DFT results

* LaAg₃P₂S₈ (space group C2/c): r2SCAN rms displacement along one axis at 0 K (Ag) 0.053 Å, rms displacement along one axis at 0 K (La) 0.040 Å, rms displacement along one axis at 0 K (P) 0.049 Å, rms displacement along one axis at 0 K (S) 0.058 Å
* KNaGdTaO₅ (space group P4/nmm): r2SCAN rms displacement along one axis at 0 K (K) 0.068 Å, rms displacement along one axis at 0 K (Na) 0.057 Å, rms displacement along one axis at 0 K (Gd) 0.033 Å, rms displacement along one axis at 0 K (Ta) 0.029 Å, rms displacement along one axis at 0 K (O) 0.060 Å
* fergusonite NdNbO₄: r2SCAN rms displacement along one axis at 0 K (Nd) 0.031 Å, rms displacement along one axis at 0 K (Nb) 0.034 Å, rms displacement along one axis at 0 K (O) 0.058 Å
* AuCrF₆ (space group R3̄): r²SCAN+U rms displacement along one axis at 0 K (Au) 0.031 Å, rms displacement along one axis at 0 K (Cr) 0.038 Å, rms displacement along one axis at 0 K (F) 0.063 Å
* NaFe3(SO4)2(OH)6 (space group C2): r²SCAN+U rms displacement along one axis at 0 K (Na) 0.108 Å, rms displacement along one axis at 0 K (Fe) 0.042 Å, rms displacement along one axis at 0 K (H) 0.134 Å, rms displacement along one axis at 0 K (S) 0.042 Å, rms displacement along one axis at 0 K (O) 0.062 Å
* ZrCoSn (space group P-62m): r2SCAN rms displacement along one axis at 0 K (Zr) 0.036 Å, rms displacement along one axis at 0 K (Co) 0.043 Å, rms displacement along one axis at 0 K (Sn) 0.033 Å
* Mg₂CdZn₂Te₅ (space group I4̄m2): r²SCAN+rVV10 rms displacement along one axis at 0 K (Mg) 0.063 Å, rms displacement along one axis at 0 K (Cd) 0.047 Å, rms displacement along one axis at 0 K (Zn) 0.052 Å, rms displacement along one axis at 0 K (Te) 0.042 Å
* AgMg₂GaSe₄ (space group I4̄2m): r²SCAN+rVV10 rms displacement along one axis at 0 K (Ag) 0.055 Å, rms displacement along one axis at 0 K (Mg) 0.061 Å, rms displacement along one axis at 0 K (Ga) 0.045 Å, rms displacement along one axis at 0 K (Se) 0.046 Å
* K₃SbO₃ (space group P2₁3): r2SCAN rms displacement along one axis at 0 K (K) 0.062 Å, rms displacement along one axis at 0 K (Sb) 0.042 Å, rms displacement along one axis at 0 K (O) 0.072 Å
* Ho(TeO₃)Cl (space group Pnma): r2SCAN rms displacement along one axis at 0 K (Ho) 0.033 Å, rms displacement along one axis at 0 K (Te) 0.037 Å, rms displacement along one axis at 0 K (Cl) 0.067 Å, rms displacement along one axis at 0 K (O) 0.065 Å
* CaZnOS (space group Pnma): r2SCAN rms displacement along one axis at 0 K (Ca) 0.050 Å, rms displacement along one axis at 0 K (Zn) 0.045 Å, rms displacement along one axis at 0 K (O) 0.057 Å, rms displacement along one axis at 0 K (S) 0.051 Å
* Pb₂ZrTiO₆ (space group P4mm): r2SCAN rms displacement along one axis at 0 K (Pb) 0.038 Å, rms displacement along one axis at 0 K (Zr) 0.033 Å, rms displacement along one axis at 0 K (Ti) 0.039 Å, rms displacement along one axis at 0 K (O) 0.063 Å